With r2SCAN+rVV10, we obtain for monoclinic Gd2O3 in C2/m (remark: the magnetic order is undecided) a site magnetic moment (max.) of 6.85 Bohr magnetons, a saturation magnetization of 0.00 T and an energy of the lowest non-ferromagnetic order relative to the ferromagnetic state of -4 meV per magnetic atom.

With r2SCAN, we obtain for tricalcium uranate (Ca3UO6) in R-3 an elongation of the Wulff shape of 1, a degree of flatness of the equilibrium particle shape of 1.06, an area fraction of the dominant facet family in the Wulff shape of 41 %, a weighted surface energy of the Wulff shape of 1.04 J/m², an energy of formation for a particle 5 nanometres in size of -3.296 eV atom⁻¹ and a Wulff crystal sphericity of 0.945.

Calculations on SrZr(BO3)2 in R-3 with HSE06 yield a net spin moment of 0.00 Bohr magnetons per atom.

Calculations on HfTi4N6 in C2/m with r2SCAN yield a G-modulus of 169 GPa and a Young's modulus of 410 GPa.